* SnCdAg2Te3S in Cm, monoclinic, (001) slab: r²SCAN+rVV10 surface energy σ 0.33 J m⁻²